With PBEsol, we obtain for Si-site In (In_Si) in rhombohedral SnSiC2 (R3m, #160) (1 out of 7) (remark: doubtful: it includes the strain energy of another functional's geometry) a ΔE_sub of 2.39 eV.
Calculations on Ge-site Bi (Bi_Ge) in trigonal GeSi11 (P3m1, #156) (1 out of 4) with PBE (remark: doubtful: it includes the strain energy of another functional's geometry) yield a ΔE_sub of 1.65 eV.
Calculations on Nb substituting for In in hcp In (P63/mmc) (1 in 36) with LDA (remark: doubtful: it includes the strain energy of another functional's geometry) yield a ΔE_sub of 1.35 eV.
Calculations on Se-site N (N_Se) (next to 3 Nb) in trigonal NbWS2Se2 (P3m1, #156) (1 out of 8) with PBE+D3(BJ) yield a ΔE_sub of 0.96 eV.
Calculations on S-site Cl (Cl_S) (site 2 of 3) in trigonal Ti3LiS6 (P-3m1, #164) (1 out of 18) with MACE-MPA-0 (machine-learned potential) (remark: doubtful: it includes the strain energy of another functional's geometry) yield a ΔE_sub of -0.95 eV.
With PBEsol, we obtain for a substitutional Fe dopant (Fe_Al) in tetragonal aluminum (Al) (I4/mmm, #139) (1 out of 36) a ΔE_sub of -0.32 eV.
Calculations on Bi substituting for Ti in HfZrTi2N4 (P-1) (1 in 8) with r2SCAN yield a ΔE_sub of 8.40 eV.
With PBE+D3(BJ), we obtain for Se-site Cl (Cl_Se) in orthorhombic Cu3SSe2 (Cmcm, #63) (1 out of 12) (remark: doubtful: it includes the strain energy of another functional's geometry) a ΔE_sub of 0.20 eV.
Calculations on N-site Cl (Cl_N) (site 2 of 4) in monoclinic ZrHf5N6 (P2/m, #10) (1 out of 12) with MACE-MPA-0 (machine-learned potential) yield a ΔE_sub of 4.62 eV.
With MACE-MPA-0 (machine-learned potential), we obtain for Si-site Bi (Bi_Si) in FeB-type titanium monosilicide (Pnma, #62) (1 out of 16) a ΔE_sub of 2.89 eV.
Calculations on As-site Bi (Bi_As) in ilmenite-type lithium metaarsenate (R-3, #148) (1 out of 8) with RPBE+D3 (remark: doubtful: it includes the strain energy of another functional's geometry) yield a ΔE_sub of 2.17 eV.
With PBEsol, we obtain for O-site N (N_O) (site 3 of 4) in orthorhombic zinc metasilicate (ZnSiO3) (Imm2, #44) (1 out of 30) a ΔE_sub of 4.26 eV.